Calculated properties

[GAM] Ga₃AlSeTe₅ (space group No. 8), (010)-oriented surface, d_slab = 6.2 Å: calculated VBM–CBM gap = 1.3 eV
[DFT-r2SCAN] Ti₃Cu₂Ga (space group No. 123), (110)-oriented surface, d_slab = 7.9 Å: calculated VBM–CBM gap = 0.0 eV
[DFT-HSE06] Ba₂TaO₄ (space group No. 139): calculated VBM–CBM gap = 0.0 eV
[DFT-HSE06] Cu₂CdSnTe₄ (space group No. 42): calculated VBM–CBM gap = 0.7 eV
[PBEsol+DMFT] Mn₄CuS₈ (space group No. 216) (remark: not the ground state): calculated VBM–CBM gap = 0.0 eV
[DFT-PBEsol] Ge₃Te₄ (space group No. 12): calculated VBM–CBM gap = 0.0 eV
[DFT-r2SCAN] Ta₃V₃Rh₂ (space group No. 155), (101̄0)-oriented surface, d_slab = 6.0 Å: calculated VBM–CBM gap = 0.0 eV
[AM05] Ba₂AuP (space group No. 139): calculated VBM–CBM gap = 0.6 eV
[DFT-HSE06] La₂Sb (space group No. 62), (110)-oriented surface, d_slab = 8.1 Å: calculated VBM–CBM gap = 0.0 eV; vs measured: bulk La2Sb (I4/mmm): band gap = 0 eV (a metal, no gap)
[DFT-HSE06] SrCaRhGa (space group R3m), (11-20) surface, 10.6 Å film: calculated VBM–CBM gap = 0.0 eV
[DFT-r2SCAN] RbBS2 (space group R-3c), (10-11) surface, 11.2 Å film: calculated VBM–CBM gap = 2.8 eV
[DFT-HSE06] MnFe₄Co (space group No. 156): calculated VBM–CBM gap = 0.0 eV